First-principles data

B3LYP-D4/C-PCM with 12 explicit outer waters gives La(C₂H₄NO₂)₂(H₂O)₅⁺ (aq) (capped square antiprismatic, singlet, ligand bound by 2 amine N and 2 carboxyl O; ligand, in any protonation state: glycinate) a mean length of the La–O bonds to the ligand's carboxyl donors of 2.556 Å, a mean coordination bond length ⟨La–N(amine)⟩ of 2.760 Å, an average La–Ow bond distance of 2.691 Å, a number of hydrogen bonds donated to outer-sphere water molecules of 9 and a number of H-bonds accepted from outer-shell waters of 8.